compound & space group & system & theory & remark & result \\
\hline
WMoSi4 & C2/m & -4.5% biaxial strain in the (001) plane & LDA (VWN) & - & electronic DOS in a window of about ±0.2 eV centered on the Fermi energy 0.112 states/eV per atom \\
IrPdGeSi & Pm, #6 & - & r2SCAN & - & electronic DOS in a window of about ±0.2 eV centered on the Fermi energy 0.171 states/eV per atom \\
Hf2CoNi3Si4 & C222, #21 & (001) biaxial strain, ε = -0.75% & PBE & - & electronic DOS in a window of about ±0.2 eV centered on the Fermi energy 0.541 states/eV per atom; spin polarization P close to the Fermi level 1.90 %; maximum atom-resolved spin moment 0.582 Bohr magnetons; elastic strain energy 1.684 meV/atom; ⟨σ∥⟩ (tension positive) -2.463 GPa \\
Mo2RuCu & P4mm, #99 & - & LAK & - & electronic DOS in a window of about ±0.2 eV centered on the Fermi energy 0.861 states/eV per atom; ⟨vF⟩ 2.869 10⁵ m/s \\
Si5C3Ge2 & Imm2 & +2% uniaxial strain along [001] & PBE & - & electronic DOS in a window of about ±0.2 eV centered on the Fermi energy 0.149 states/eV per atom; elastic strain energy 2.240 meV/atom; σ (uniaxial, tension positive) 2.643 GPa \\
SrCaRu2O6 & I-42m, #121 & - & PBE & - & electronic DOS in a window of about ±0.2 eV centered on the Fermi energy 0.456 states/eV per atom; spin polarization P close to the Fermi level -45.05 %; maximum atom-resolved spin moment 1.337 Bohr magnetons \\
L10 PdPt & P4/mmm & - & LDA & - & electronic DOS in a window of about ±0.2 eV centered on the Fermi energy 1.808 states/eV per atom; ⟨vF⟩ 3.442 10⁵ m/s \\
ordered Sn0.75Si0.25 & R3m, #160 & - & LAK & doubtful & electronic DOS in a window of about ±0.2 eV centered on the Fermi energy 0.030 states/eV per atom \\
CuFeOTe & P4/nmm & -1.2% biaxial strain in the (001) plane & rev-vdW-DF2 & - & electronic DOS in a window of about ±0.2 eV centered on the Fermi energy 0.886 states/eV per atom; spin polarization P close to the Fermi level -62.66 %; maximum atom-resolved spin moment 2.992 Bohr magnetons; elastic strain energy 3.275 meV/atom; ⟨σ∥⟩ (tension positive) -2.338 GPa \\
AgCu2Ga & F-43m & - & r2SCAN+rVV10 & - & electronic DOS in a window of about ±0.2 eV centered on the Fermi energy 0.255 states/eV per atom; ⟨vF⟩ 12.71 10⁵ m/s \\
WC-type NbN & P-6m2, #187 & (10-10) biaxial strain, ε = +1.2% & PBE & - & electronic DOS in a window of about ±0.2 eV centered on the Fermi energy 0.105 states/eV per atom \\
α-Sr2VO4 & I4/mmm, #139 & ε_biax = +1.5% in the (110) plane, all other strains zero & SCAN & - & electronic DOS in a window of about ±0.2 eV centered on the Fermi energy 0.294 states/eV per atom; spin polarization P close to the Fermi level 98.93 %; maximum atom-resolved spin moment 1.000 Bohr magnetons \\
Li2AgIn & F-43m, #216 & - & LDA & - & electronic DOS in a window of about ±0.2 eV centered on the Fermi energy 0.321 states/eV per atom; ⟨vF⟩ 10.34 10⁵ m/s \\
FeCr2Se4 & C2/m, #12 & (010) biaxial strain, ε = -1.5% & LDA & - & electronic DOS in a window of about ±0.2 eV centered on the Fermi energy 0.818 states/eV per atom; elastic strain energy 5.158 meV/atom; ⟨σ∥⟩ (tension positive) -3.782 GPa \\
Si4GeSn3 & P2 & +2.25% shear strain between [001] and [010] & PBE & - & electronic DOS in a window of about ±0.2 eV centered on the Fermi energy 0.034 states/eV per atom \\
LaCu2 & P6/mmm, #191 & - & r2SCAN & - & electronic DOS in a window of about ±0.2 eV centered on the Fermi energy 0.578 states/eV per atom; ⟨vF⟩ 5.700 10⁵ m/s \\